First-principles data

tetragonal Hf2Au2In in P4_2/mnm was studied in HSE, where its formation energy equals -0.50 eV/atom.
Within r2SCAN+D3(BJ), monoclinic In4PbGe3Te4 in Pm is found to have a formation energy of -0.24 eV/atom.
hexagonal ordered ZrSb0.5P0.5 in P6_3/mmc was studied in r²SCAN, where its formation energy equals -1.30 eV/atom.
Within SevenNet-0 (machine-learned potential), HfWPd2Si2 in Pmn21 is found to have a formation energy of -0.68 eV/atom.